Computed values

Crystal & Space group & System & Functional & Remark & Result \\
\hline
zirconium carbide & Fm-3m & decohesion between adjacent (100) planes, both surfaces Zr–C terminated, initial interplanar distance 2.36 Å at the cleavage plane & r2SCAN+rVV10 on r2SCAN geometries & not checked against measurements & relaxed work of separation W_sep in the 1×1 surface cell (both surfaces combined) 3.94 J m⁻²; ideal work of separation W_sep to create two unrelaxed surfaces 4.10 J m⁻²; maximum traction under rigid separation (estimated at the r2SCAN peak-traction opening) 28.1 GPa \\
gas-phase dissociative electron attachment e⁻ + Hf(MeCp)2(OMe) → Hf(MeCp)(OMe) + MeCp⁻ & - & - & r2SCAN-D4//ωB97X-D3(BJ) & not checked against measurements & thermodynamic threshold energy at 0 K 2.83 eV \\
low quartz (silica) & - & C-As pair (C(O)–As(Si)), charge 0, spin 1/2, about C1 symmetry, nucleus: Si with 3 O at 1.60 to 1.63 Å and 1 C at 1.85 Å, 1.85 Å from the atom with the most spin & HSE06 & - & Voronoi spin population of the atom 0.025 electrons; integrated s spin density inside the atomic PAW sphere -0.005 electrons; N_p↑ − N_p↓ in the atom's PAW sphere -0.004 electrons; atomic d spin population ρ_d (PAW sphere) 0.010 electrons \\
gaseous SeMe2 & - & name: dimethylselenium & ωB97X-D3(BJ) & - & charge on the Se atom from Hirshfeld population analysis (HPA) 0.00 e; net Hirshfeld charge of each methyl (CH3) ligand 0.00 e \\
Pb atom inserted into amorphous SiO2 & - & total cell charge 0, mean over cells of the lowest-energy site & HSE06 on r2SCAN geometries & not checked against measurements; a learned potential made the glass & solution energy referenced to the isolated Pb atom -0.11 eV \\
Al atom inserted into amorphous Si4O5N2 & - & charge q = +1, E_F − E_VBM = E_g/2, mean of the per-cell minimum-energy sites & PBEsol on r2SCAN geometries & not checked against measurements; a learned potential made the glass & solution energy with bulk aluminum as the reference state 0.09 eV; solution energy referenced to the isolated Al atom -3.72 eV \\
free-standing (101) slab of polar orthorhombic (Pca21) Hf0.5Zr0.5O2 with 12 cation layers & - & c as the polar axis, Hf layers alternating with Zr layers, 37 Å² surface cell with 3 H2O added to each side and 1 H⁺ removed from the positive side and placed on the negative side & one-shot HSE06 on r2SCAN+rVV10 orbitals and geometries & this method missed its lab check; some molecules are loosely bound and turn easily; sensitive to the arrangement of H; the k-mesh can miss a band edge & ionization energy from the bulk VBM at the positive polar surface 6.37 eV; E_vac − E_VBM(bulk) at the negative polar surface 6.53 eV \\
hexagonal gallium nitride & - & Mn replacing Ga (Mn(Ga)), charge -1, spin 5/2, about C3v symmetry, nucleus: N with 3 Ga at 1.90 to 1.91 Å and 1 Mn at 2.08 Å, 2.08 Å from the atom with the most spin & HSE06 & - & ¹⁴N principal hyperfine coupling constant (smallest in magnitude) 0.88 MHz; principal component of A(¹⁴N) with the second-largest magnitude 0.88 MHz; largest-magnitude principal value of the ¹⁴N hyperfine tensor 1.81 MHz; core-polarization contribution to the ¹⁴N isotropic hyperfine coupling constant -0.25 MHz \\
molybdenum disilicide & I4/mmm & Cu diffusion via vacancies, on the Si sublattice, in a pair with one Si vacancy & r²SCAN & not checked against measurements; a lower, disordered structure isn't counted; activation energies built on it missed their lab check & barrier to migration parallel to the (001) plane 0.37 eV; upper-bound activation energy for migration in three dimensions 1.91 eV; peak energy of the highest impurity–vacancy exchange step, measured from the most strongly bound impurity–vacancy pair 0.36 eV \\
LiLaGe2 & Pnma & r2SCAN structure, axes b < a < c & HSE06 & - & G/A (ballistic) across (111) 0.186 ×10¹⁵ S/m² \\
Ru(0001) at zero adsorbate coverage & - & removal of one surface atom as Ru(g), cell area 0.76 nm² & RPBE//r2SCAN+rVV10 & not checked against measurements; an upper bound & removal energy at the easiest site found, with any ligands taken from the surface 7.40 eV \\
the aqueous cleavage of the Si-N bond of Si(NHSiH3)(OH)2-NHSiH3 (a cluster model of silicon nitride) by water (helped by H3PO4) & - & 3 further explicit waters, etchant at 1 mol/L, associative path & r2SCAN-D4/SMD//B3LYP-D4 & this method missed its lab check; in ωB97M-V/SMD it lies below a neighboring minimum, so is no barrier from that side & Gibbs free energy of the second transition state (H transfer) relative to the separated reactants at 25 °C 17.8 kJ mol⁻¹ \\
TiN/a-HfO2/TiN metal–insulator–metal (MIM) stack with (001) electrode faces & - & interface-2 & PBEsol & one small model of the interface; the same calculation in HSE06 failed its lab check on electron barriers & hole injection barrier from the electrode Fermi level into the oxide valence band 3.23 eV \\
TiCl3 adsorbed on the Al-terminated (110) surface of γ-TiAl & - & - & detailed balance with unit sticking on r2SCAN+rVV10//rev-vdW-DF2 & the same calculation in rev-vdW-DF2 missed its lab check on binding energies; the energy of spin polarization is rev-vdW-DF2's; the slab's lower magnetic state isn't used & log10 k_des (s⁻¹) at 200 °C -10.5; log10 k_des (s⁻¹) at 300 °C -5.6; log10 k_des (s⁻¹) at 400 °C -2.3 \\
a single Ru adatom on W(110) under 1.5% of biaxial tension & - & - & PBEsol & not checked against measurements & E_a for hopping along the fast-diffusion direction 0.866 eV \\
electron-impact dissociative attachment of AlCl3(CO) gas forming AlCl2(CO) and Cl⁻ & - & - & B2GP-PLYP-D3(BJ)//ωB97X-D3(BJ) & not checked against measurements & thermodynamic threshold energy at 0 K 1.53 eV \\
vacuum-separated ZrO2 (112) slab containing 8 cation planes and constructed from the tetragonal structure (space group P42/nmc) & - & indexed using lattice parameters 3.6, 3.6 and 5.2 Å, applied biaxial strain of +1.5%, nothing adsorbed & HSE06 on r2SCAN+rVV10 geometries & not checked against measurements; it may have no barrier to the lower form; only metastable & surface energy (mean of both faces, relative to the equally strained crystal) 1.54 J m⁻²; E_rel (ref. bulk m-phase, P21/c, at zero strain) 570.1 meV per cation; magnitude of the vacuum-level step across the film 0.00 eV \\
0.25 ML O(fcc)/Ir(111)-(2×2) & - & adsorbed atomic N, coverage 0.98 × 10¹⁴ cm⁻² & r2SCAN on r2SCAN+rVV10 geometries & - & work function with the adsorbate present 5.88 eV \\
ordered In0.125Al0.875N & Cm & Ti replacing Al (Ti(Al)), ordered alloy, Wyckoff position 4b, coordinated by 4 N at an average distance of 1.90 Å & DD-RSH-CAM & a charge may not be stable; this method missed its lab check & lowest stable net charge -1 e \\
gas-phase abstraction Ru(CH2CHCHCH2)(PhEt) + H → Ru(cyclo[C(CHCH3)CHCHCHCHCH])(CH2CHCHCH2) + H2 & - & PhEt: ethylbenzene & transition-state theory with Eckart tunneling on PW6B95-D3(BJ)//ωB97X-D3(BJ) & not checked against measurements & log10 k at 100 °C (high-pressure limit, k in cm³ molecule⁻¹ s⁻¹) -12.3; log10 k at 200 °C (high-pressure limit, k in cm³ molecule⁻¹ s⁻¹) -12.0; log10 k at 300 °C (high-pressure limit, k in cm³ molecule⁻¹ s⁻¹) -11.7; log10 k at 400 °C (high-pressure limit, k in cm³ molecule⁻¹ s⁻¹) -11.5 \\
bare a-InGaZnO4 & - & surface Ga atom (bonded to 4 O, and to N of the adsorbate; 1.9 Å below the adsorbate-free surface's top heavy atom) beside intact adsorbed SiH(NMe2)3, coverage 0.86 × 10¹⁴ cm⁻² & PBEsol ΔSCF on r2SCAN+rVV10 geometries & its lab check passed, but had no case like this; one small patch, and a learned potential made the glass; its calibration, in a metal, may not carry over; at best metastable, as a reacted form is lower; a bond of the surface opens & Ga 2p3/2 BE (vs. E_vac of the adsorbate-free surface, one-point calibration to experiment) 1122.70 eV \\
P21/c monoclinic phase of ZrO2 with Ge dopants occupying 3.12% of cation sites & - & zero external stress, random alloy modelled by one Zr31GeO64 SQS & r2SCAN+rVV10 & - & average clamped static dielectric constant 19.7; lowest principal static dielectric constant at constant strain 16.3; intermediate principal low-frequency dielectric constant at constant strain, ionic plus electronic 20.4; largest principal static dielectric constant at fixed strain 22.4 \\
Mo & Im-3m & interstitial H at the 1/2⟨111⟩ 71° mixed dislocation, Burgers vector 1/2⟨111⟩, line along ⟨111⟩, glide plane (110), one defect per 8.1 Å of line & PBEsol & - & H nearest-neighbour distance at the dislocation core 1.93 Å; net charge of H at the dislocation core from Löwdin population analysis -0.15 e; distance r from the core center, most stable site 2.1 Å; excess Voronoi cell volume at its preferred segregation site in the solute-free core 8.0 % \\
germanium (100)-(2×1) surface passivated with one OH and one H per dimer, OH groups in a line on one side of the dimer row & - & reaction O-H* + SiMe3(NMe2) → O-SiMe3* + HNMe2 (first ligand exchange), surface supercell of 1.28 nm² & r2SCAN+rVV10 & - & ZPE shift of the forward reaction barrier, from the adsorbed state 0.03 eV; zero-point vibrational energy (ZPVE) correction to the TS energy, relative to the separated reactants 0.04 eV; zero-point vibrational energy (ZPVE) correction to the adsorption energy of the reactant before it reacts 0.01 eV; zero-point correction to ΔE_rxn, from the separated reactants to the separated products 0.06 eV \\